Calculated properties

r²SCAN+SOC gives the (110) surface of YScInAl (space group F-43m) (10.0 Å film) a work function Φ of 3.47 eV.
optB88-vdW gives Ba2Ca7 (10-11) (space group P-31m, #162) (10.1 Å film) a specific surface energy of 0.72 J/m2.
GGA-PBEsol gives PdPt3Cu2Al2 (space group Fmm2, #42) an E_form of -0.68 eV per atom.
GGA-PBEsol gives RhNi4Cu4 (001) (space group I4/mmm, #139) (3.5 Å film) a specific surface energy of 2.28 J/m2.
rev-vdW-DF2 gives Mg_Bi in Zr2BiAs (space group P63/mmc, #194) (1 in 8) (remark: doubtful: it includes the strain energy of another functional's geometry) a substitution energy of 2.03 eV.
r²SCAN predicts that BaNiGe2 (11-20) (space group R-3m, #166) (6.1 Å film) has a work function Φ of 3.00 eV.
r²SCAN predicts that the (110) surface of La2CrGa6 (space group Fm-3m) (9.4 Å film) (remark: not the ground state) has a work function Φ of 4.00 eV.
LDA gives Ir4Co (110) (space group I4/m, #87) (8.4 Å film) a near-Fermi-level density of states (DOS, window half-width ≈ 0.2 eV) of 1.432 states/eV per atom, a spin polarization around the Fermi energy of -17.32 % and a largest atomic spin magnetic moment of 1.067 Bohr magnetons.
LDA predicts that Hf6Zn5CoN2 (space group Cm, #8) (close pair) (remark: doubtful: the average over energy may be far from the value at the Fermi level itself, and can even change the other way) has a near-Fermi-level density of states (DOS, window half-width ≈ 0.4 eV) of 0.597 states/eV per atom.
HISS predicts that Na5HCl4 (100) (space group I4/mmm, #139) (5.9 Å film) has a computed minimum direct energy gap of 4.702 eV.
GGA-PBEsol predicts that BeGaSiN3 (space group Cc, #9) has an electron effective mass of 0.36 m₀.
HSE12 gives FeBi2 (space group I4/mcm, #140) a magnetic moment per atom of 0.95 μ_B/atom.
OFR2 gives MoPd2 (10-11) (space group R-3m, #166) (11.9 Å film) a work function Φ of 4.76 eV.
GGA-PBEsol gives AlAs (110) (12.1 Å film) an electron affinity of 4.45 eV. Experiment gives AlAs (zincblende, F-43m) an electron affinity of 3.5 eV (298 K).
r²SCAN gives CoOsF6 (space group R-3, #148) a largest atomic spin magnetic moment of 2.710 Bohr magnetons.
GGA-PBEsol predicts that Zn_Mn in MnAu3Cu4 (space group Pmma, #51) (1 in 4) has a substitution energy of -0.68 eV.
HSE predicts that In_Cd (site 4 of 4) in ordered Cd0.5Zn0.5O (space group Cm, #8) (1 in 8) has a computed width of the largest electronic gap close to E_F of 1.116 eV and a computed E_gap (HOMO-LUMO) of 0.000 eV.
r²SCAN gives Y2CF2 (11-20) (space group P-3m1, #164) (7.3 Å film) a specific surface energy of 1.53 J/m2.
HSE predicts that the (11-20) surface of NaF3 (space group R-3m) (5.6 Å film) has a mean nearest-neighbor separation of 1.821 Å, a distance between the top and bottom atomic planes of the slab of 3.615 Å and a closest atom–atom distance of 1.667 Å.
PET-OMat-S (machine-learned potential) gives the (001) surface of Ca3Zn2Si4 (space group C2/m) (16.2 Å film) a specific surface energy of 0.86 J/m2.
HISS predicts that Sc4TiIn5 (110) (space group P4/mmm, #123) (6.6 Å film) has a computed band gap E_g of 0.00 eV.
HSE predicts that Fr2KYBr6 (110) (space group Fm-3m, #225) (16.5 Å film) has a specific surface energy of 0.12 J/m2.
rev-vdW-DF2 predicts that SrCu4Sn2 (101) (space group I4/mcm, #140) (14.0 Å film) (remark: doubtful: it includes the strain energy of another functional's geometry) has a specific surface energy of 0.92 J/m2.
sX-LDA gives a (110) film of AgBSe2 (about 8 Å thick (on the ordered crystal's own axes)) a computed minimum direct energy gap of 2.304 eV.
LDA gives As_S in ordered MgS0.25Te0.75 (space group Pmm2, #25) (1 in 4) a total magnetization of the cell of 1 Bohr magnetons and a largest atomic spin magnetic moment of 0.672 Bohr magnetons.
GGA-PBEsol predicts that Ga3Al2P2Sb3 (space group Cm) has an E_form of -0.23 eV per atom.
r²SCAN predicts that Mn27Co2 (space group Cm) (close pair) (remark: doubtful) has a near-Fermi-level density of states (DOS, window half-width ≈ 0.4 eV) of 0.769 states/eV per atom, a spin polarization around the Fermi energy of -3.90 %, a total magnetization of the cell of 29.06 Bohr magnetons, a largest atomic spin magnetic moment of 3.896 Bohr magnetons and a defect pairing energy (negative when pairing is favourable) of -1.545 eV.
GGA-PBEsol gives Ta2NbC3 (001) (space group Cmcm, #63) (4.4 Å film) a computed band gap E_g of 0.00 eV.
HSE gives tetragonal rutile VO2 (101) (9.5 Å film) (remark: doubtful: it includes the strain energy of another functional's geometry) a specific surface energy of 0.88 J/m2.
PET-MAD-S 1.6 (machine-learned potential) gives the (100) surface of CaGa4 (space group I4/mmm) (8.6 Å film) a specific surface energy of 0.76 J/m2.
GGA-PBEsol predicts that PdAu4Ag4 (space group I4/mmm) has a compression modulus of 152 GPa.
BEEF-vdW predicts that BaPtGe3 (100) (space group I4mm, #107) (9.1 Å film) (remark: doubtful: it includes the strain energy of another functional's geometry) has a specific surface energy of 0.68 J/m2.